sodium lanthanum boride NaLaB8 [Cmmm] by PBE -> shear modulus μ 112 GPa, elastic modulus (E) 268 GPa
K2P4S11 [C2] by DD-r2SCANH -> computed band gap E_g 4.06 eV
ThCr2Si2-type As2BaPd2 [I4/mmm] by r2SCAN+rVV10 -> ρ 7.94 g cm⁻³, energy above the lowest-energy combination of other phases 25 meV per atom, cohesion energy 4.29 eV/atom, Fermi-level density of states 0.42 per eV per atom
Pb4MgTi2WO12 [I4/mmm] by PET-MAD corrected by r2SCAN -> mean CLTE, 300 K to 1200 K (MD, DFT-corrected potential) 12.4 10⁻⁶/K, absolute value of the average linear CTE (300–1200 K) 12.4 10⁻⁶/K
Pb2SeTe [R-3m] by r2SCAN+rVV10 -> net magnetic moment μ 0.00 μB per atom
CdSnSeBr2 [Pnma] by HSE06 -> computed E_g^dir 2.56 eV
O7P2V [Fdd2] by r2SCAN -> computed band gap E_g 2.02 eV
neptunium trifluoride [P63/mmc] by r2SCAN -> net magnetic moment μ 1.00 μB per atom
Na-Ba-Pt compound NaBa2Pt3 [R-3m] by rev-vdW-DF2 -> formation energy -0.59 eV/atom
Cs3LiS2 [P21/m] by HSE06 -> computed E_g^dir 3.14 eV
Rb3Ru4P5 [Im-3m] by r2SCAN+rVV10 -> formation energy -0.58 eV/atom
Pb2MnTcO6 [P63mc] by r2SCAN+rVV10 -> formation energy -1.64 eV/atom
thallium chromium selenide TlCr5Se8 [C2/m] by r2SCAN -> energy gain of the lowest magnetic state found (collinear or noncollinear) over the trial's own order 0.0 meV per magnetic atom, non-collinear energy gain ΔE at fixed cell and atomic positions 0.0 meV per magnetic atom, energy gain of noncollinear order over the lowest collinear state 0.0 meV per magnetic atom, energy gain of noncoplanar order over the lowest coplanar or collinear state 0.0 meV per magnetic atom, energy of the FM state above the lowest magnetic order (collinear or noncollinear) 0.0 meV per magnetic atom, magnetization allowing for noncollinear spins 0.57 T
sodium nickel iron oxide Na2Ni3Fe2O10 [C2] by r2SCAN -> net magnetic moment μ 0.00 μB per atom
KNiPS4 [P42/mnm] by r2SCAN+rVV10 -> net magnetic moment μ 0.00 μB per atom
NaSbSeTe [P212121] by r2SCAN+rVV10 -> formation energy -0.62 eV/atom
lithium scandium cobalt silicide LiSc2CoSi2 [P-62m] by PBEsol -> αK_T (PBEsol, 300 K) 3.30 MPa/K
KBi2CuS4 [Cmc21] by r2SCAN+rVV10 -> computed band gap E_g 0.83 eV
GePbSTe [R3m] by PBE -> ρ 6.48 g cm⁻³, energy above the lowest-energy combination of other phases 58 meV per atom, cohesion energy 3.32 eV/atom
Al3ClNa4O12Ti3 [P1] by r2SCAN -> ρ 2.83 g cm⁻³, energy above the lowest-energy combination of other phases 104 meV per atom, cohesion energy 5.68 eV/atom
KZnAs [P4/nmm] by PBE -> formation energy -0.44 eV/atom
fluorite osmium dioxide by r2SCAN -> ρ 13.10 g cm⁻³, energy above the lowest-energy combination of other phases 154 meV per atom, cohesion energy 5.49 eV/atom; vs expt.: OsO2 (P42/mnm): cohesive energy 5.47 eV per atom (heats of formation); OsO2 (rutile, P42/mnm): density 11.4 g/cm³
manganese chromium oxide MnCr2O6 [P-31m] by r2SCAN+U -> ρ 5.06 g cm⁻³, Fermi-level density of states 0.314 per eV per atom
Mn-Ni-Al compound Mn3Ni4Al [P4/mmm] by r2SCAN -> bulk modulus B_0 158 GPa
sodium nickel fluoride Na2NiF5 [Immm], element: Ni by PBEsol+U+V (U and V by linear response) -> largest magnetic moment on any atom calculated with PBEsol+U+V 0.87 μ_B
orthorhombic barium vanadium sulfide [Cmc21] by r2SCAN (remark: the magnetic order is undecided) -> net magnetic moment μ 0.00 μB per atom
sodium lutetium chloride Na3LuCl6 [P21/c] by HSE06 -> formation energy -2.15 eV/atom
Cs2H6KrNi [Fm-3m], NSP calculation by r2SCAN+rVV10 -> ρ 3.89 g cm⁻³, cohesion energy 2.31 eV/atom
thallium tungsten chloride TlW2Cl7 [P42/mmc] by a study of an altermagnet's splitting in HSE06 (with r2SCAN+U+rVV10's k-mesh correction) -> average altermagnetic spin splitting (HSE06) 0.044 eV
NaAgLu2Te4 [R3m] by HSE06 -> net magnetic moment μ 0.00 μB per atom
potassium hexachlorotechnetate [Fm-3m], kelvin: 600 by PBEsol+DMFT on the frontier bands at 600 K, paramagnetic -> paramagnetic DMFT energy gap in a low-energy model of the frontier bands 4.6 eV, screened local moment along a single axis in paramagnetic frontier-band DMFT 3 μ_B, instantaneous local magnetic moment along one axis from DMFT on the frontier bands 3 μ_B
cobalt niobium chloride CoNbCl6 [P312] by r2SCAN+U (remark: the magnetic order is undecided) -> largest atomic magnetic moment 2.65 μ_B, magnetic polarization J 0.00 T, lowest energy among non-FM spin configurations, referenced to FM 0.0 meV per magnetic atom